magnesium gallium selenide (P-42m) by PBEsol (remark: without LO-TO splitting) → highest-frequency Γ mode without LO–TO splitting 300 cm^-1